DFT results

Q: What does DD-PBE0 give for NaLi3Nb4O12 (space group Im-3m)?
A: The calculated energy gap is 3.02 eV.

Task: estimate the PBEsol result for Sc3FeSe6 (space group R-3).
Answer: polycrystalline shear wave velocity 2.022 km s⁻¹ and elastic Debye temperature θ_D 240.4 K